C1 Hf1 N1 Nb1 (R3m), Ta_Nb defect, on 1 of 7 sublattice sites by DFT (r2SCAN) => mean density of states in a window of roughly ±0.4 eV centred on EF 0.296 states/eV per atom
PtHg2GaPb2 (R-3m) by DFT-PBE => mean density of states in a window of roughly ±0.4 eV centred on EF 0.372 states/eV per atom
Ti4AuZn (C2/m) by DFT (r2SCAN) => mean density of states in a window of roughly ±0.4 eV centred on EF 0.636 states/eV per atom
Hf1 S2 Se2 Sn1, 2D sheet by DFT-PBEsol => mean density of states in a window of roughly ±0.4 eV centred on EF 0.151 states/eV per atom, ΔE_mix vs. isostructural 2D HfSSe and 2D SnSSe 43.84 meV/atom
Zr5Al2C3 (C2/m), B substituting for C (site 2 of 2), 1 in 9 by DFT-PBE => mean density of states in a window of roughly ±0.4 eV centred on EF 0.397 states/eV per atom
Mo1 Si2 Ti1 (Pmn2₁) by DFT (r2SCAN) => mean density of states in a window of roughly ±0.4 eV centred on EF 0.520 states/eV per atom
TiTa3C3 (R3m), Nb substituting for Ta (site 1 of 3), 1 in 12 by DFT (r2SCAN) => mean density of states in a window of roughly ±0.4 eV centred on EF 0.383 states/eV per atom
bcc In by DFT-PBEsol => mean density of states in a window of roughly ±0.4 eV centred on EF 0.496 states/eV per atom
face-centered cubic Cu, neutral V_Cu defect, periodic cell with 27 atoms by DFT (r2SCAN) => mean density of states in a window of roughly ±0.4 eV centred on EF 0.268 states/eV per atom
TaW2Mo2N5 (P3m1) by r2SCAN+D3(BJ)-ATM => mean density of states in a window of roughly ±0.4 eV centred on EF 0.451 states/eV per atom
N2 V1 W1 (Imm2), neutral v_W defect, periodic cell with 32 atoms by rev-vdW-DF2 => mean density of states in a window of roughly ±0.4 eV centred on EF 0.312 states/eV per atom
Cu2 Mg1 Sn1 (P6₃/mmc), Pb_Sn defect, on 1 of 6 sublattice sites by DFT-PBEsol => mean density of states in a window of roughly ±0.4 eV centred on EF 0.277 states/eV per atom
Co2 Gd1 Ni3 (Cmmm) by DFT (r2SCAN) (remark: not the ground state) => mean density of states in a window of roughly ±0.4 eV centred on EF 0.778 states/eV per atom, spin polarisation in the vicinity of the Fermi level -59.25 %, largest local magnetic moment (spin contribution) 6.683 μ_B
α-Sn (Fd-3m), P substituting for Sn, 1 in 32 by DFT-PBEsol => mean density of states in a window of roughly ±0.4 eV centred on EF 0.145 states/eV per atom
rock-salt TaC by LAK (remark: doubtful) => mean density of states in a window of roughly ±0.4 eV centred on EF 0.286 states/eV per atom
Pt4SSe6Te (P3m1) by GFN1-xTB (tight binding) => mean density of states in a window of roughly ±0.4 eV centred on EF 0.346 states/eV per atom